DFT results

compound; space group; case; theory; remark; result
SnGe₃Se₄; Pm; -0.75% uniaxial deformation along [010]; rev-vdW-DF2; -; "strain-induced change in total energy 0.220 meV/atom; σ (uniaxial, tension positive) -0.380 GPa"
bismuth antimonide; R3m; +3% (112̄0) biaxial strain; PET-OMat-S (machine-learned potential); -; "strain-induced change in total energy 12.53 meV/atom; avg. in-plane stress (+ = tension) 1.728 GPa"
InGaO₃; R3̄; +2% (0001) biaxial strain; PBE; -; "strain-induced change in total energy 9.897 meV/atom; avg. in-plane stress (+ = tension) 6.688 GPa"
ZrNbW₂N₄; Pmm2; -1% (001) biaxial strain; r2SCAN; doubtful; strain-induced change in total energy 4.709 meV/atom
BAlSb₂; P4̄m2; +1.2% uniaxial deformation along [110]; MACE-MPA-0 (machine-learned potential); -; "strain-induced change in total energy 0.444 meV/atom; σ (uniaxial, tension positive) 0.501 GPa"
SnPtS₂Se₂; P3m1; +3.38% [112̄0]/[0001] shear strain; SevenNet-l3i5+D3(BJ) (machine-learned potential); -; "strain-induced change in total energy 1.612 meV/atom; shear stress 0.730 GPa"
NiWMo₂; Cmm2; under uniaxial strain of +1.6% in the [100] direction, other dimensions fixed; EAM (force field); doubtful: it relaxed to a cell whose proportions differ from the given one's by over 8%; "strain-induced change in total energy 4.742 meV/atom; σ (uniaxial, tension positive) 6.279 GPa"
Heusler MnNi2Sn; Fm-3m; +1% uniaxial strain along [110]; MACE-MPA-0 (machine-learned potential); -; "strain-induced change in total energy 0.423 meV/atom; σ (uniaxial, tension positive) 1.008 GPa"
PbSnSSe; Pmm2; +3.6% [100]/[010] shear strain; PBEsol; doubtful; "strain-induced change in total energy 1.385 meV/atom; shear stress 0.522 GPa"
GeBi₂Sb₂Te₇; P3m1; +0.75% [11̄00]/[0001] shear strain; rev-vdW-DF2; -; "strain-induced change in total energy 0.180 meV/atom; shear stress 0.240 GPa"
Ga₂AlAsSb₂; P3m1; +1.5% (0001) biaxial strain; r2SCAN; -; "strain-induced change in total energy 4.784 meV/atom; avg. in-plane stress (+ = tension) 1.833 GPa"
HfTiNbN₃; P3m1; -0.8% (0001) biaxial strain; PET-MAD-S 1.6 (machine-learned potential); -; "strain-induced change in total energy 1.332 meV/atom; avg. in-plane stress (+ = tension) -2.534 GPa"
B₃N₂P; Imm2; -1.6% uniaxial deformation along [100]; GFN1-xTB (tight binding); -; "strain-induced change in total energy 3.502 meV/atom; σ (uniaxial, tension positive) -9.129 GPa"
Cu₂InGaO₄; Pnnm; -1% (100) biaxial strain; BLYP; -; "strain-induced change in total energy 2.143 meV/atom; avg. in-plane stress (+ = tension) -2.596 GPa"
BiSb₃Se₃Te₃; R3m; -2.25% (001) biaxial strain; PET-OMAD-S+D3(BJ) (machine-learned potential); -; "strain-induced change in total energy 4.611 meV/atom; avg. in-plane stress (+ = tension) -1.279 GPa"
ferroelectric orthorhombic zirconium dioxide; -; +3% uniaxial deformation along [010]; PBE; -; "strain-induced change in total energy 9.566 meV/atom; σ (uniaxial, tension positive) 9.102 GPa"
MnFeNi₆; P4/mmm; -2.4% (110) biaxial strain; MEAM (force field); -; "strain-induced change in total energy 14.03 meV/atom; avg. in-plane stress (+ = tension) -8.472 GPa"
YFeO3; P63/mmc; +4.5% biaxial strain in the (0001) plane; LDA; "not the ground state; doubtful"; "strain-induced change in total energy 15.12 meV/atom; avg. in-plane stress (+ = tension) 5.267 GPa"
W₂Mo₂SeTe₇; Pm; -1.5% uniaxial deformation along [010]; rev-vdW-DF2; -; "strain-induced change in total energy 2.380 meV/atom; σ (uniaxial, tension positive) -2.037 GPa"
GaAlSb₂; R3m; -1.5% uniaxial deformation along [112̄0]; PBEsol; -; "strain-induced change in total energy 1.701 meV/atom; σ (uniaxial, tension positive) -1.232 GPa"
YScIn₂N₄; Pmm2; +0.8% uniaxial deformation along [100]; PET-OMat-S (machine-learned potential); -; "strain-induced change in total energy 0.735 meV/atom; σ (uniaxial, tension positive) 2.211 GPa"
Hg₃Zn₅S₈; P3m1; +3% (0001) biaxial strain; AM05; -; "strain-induced change in total energy 12.39 meV/atom; avg. in-plane stress (+ = tension) 2.957 GPa"
SnGeS₃Se; P1; +1.5% (001) biaxial strain; rSCAN; -; "strain-induced change in total energy 0.385 meV/atom; avg. in-plane stress (+ = tension) 0.170 GPa"
ScPb2NbO6; Amm2; +2% biaxial strain in the (001) plane, other dimensions held; MACE-MPA-0 (machine-learned potential); -; "strain-induced change in total energy 9.314 meV/atom; avg. in-plane stress (+ = tension) 4.876 GPa"